Calculated properties

When the reaction MoCp2H2 → MoH(C5H5)2* + H* (MoCp2H2 = bis(cyclopentadienyl)dihydridomolybdenum) on amorphous HfO2 with 6.7 OH/nm² (slab cell with a surface area of 1.19 nm²) is calculated with optB88-vdW//r2SCAN+rVV10 (remark: r2SCAN+rVV10 missed its lab check on barriers; from a constrained structure, not a true saddle; one patch of a glass that a learned potential made), the activation barrier (from the adsorbed state) is 2.56 eV and the transition-state energy (relative to the separated reactants) is 1.14 eV. When the reaction [C6H6N]* + W(CO)6 → [C6H6N]W(CO)5* + CO at a full inhibitor layer of aniline (bound by aniline → C6H6N* + ½ H2; 4.5 per nm²) on clean TiN(100) surface (slab cell with a surface area of 1.78 nm²) is calculated with r2SCAN+rVV10 (remark: not checked against measurements; from a constrained structure, not a true saddle; its electronic state is in doubt), the activation barrier (from the adsorbed state) is 5.41 eV.